| formula | system | method | remark | average interatomic distance in the bonds that stretch [Å] |
|---|---|---|---|---|
| α-cristobalite SiO2(101) with 4.9 single silanols per nm² | band of the O-H stretch of OH bonded to Hf (the lower in wavenumber of 2 such; one mode per cell) at the reacting site after the step Hf-O-H* + SiMe3(NMe2) → Hf-O-SiMe3* + HNMe2 (earlier: HfCl4 binds at O-H and loses Cl as HCl, then H2O replaces the grafted group's Cl with OH, releasing HCl (three times)), 1.6 nm² cell | rev-vdW-DF2 | another conformer than in r2SCAN+rVV10; the product may have lower forms | 0.972 |